Simulation summary

Within LDA, a neutral I vacancy in Rb2TeBr4I2 (space group I4/m) (36-atom cell) is found to have a net spin moment of the cell of 1 μB and a largest spin moment on one atom of 0.510 μB.